Computed values

a-HfO2 (OH coverage 6.7 nm⁻²) after O-H(surf) + Ru(PhEt)(Et-chd)(g) → O-Ru(PhEt)(Et-chd·H)(surf), reaction Ru(PhEt)(Et-chd·H)* + H2 → RuH(PhEt)* + Et-chd·H2, 1.19 nm² surface unit cell, gas-phase pressure of 10 Pa / transition-state theory on HSE06-D3(BJ)//r²SCAN+rVV10 (remark: not checked against measurements; a lower path may exist; one patch of a glass that a learned potential made; the precursor's own reaction is doubtful; the saddle may be that of another motion) / Arrhenius activation energy of the reaction from the adsorbed state at 250 °C 1.03 eV / log10 of the rate constant from the adsorbed state in s⁻¹ at 250 °C 2.0 / log10 of the reverse rate constant in s⁻¹ at 250 °C 10.6 / log10 of the reactive sticking coefficient at 250 °C -10.5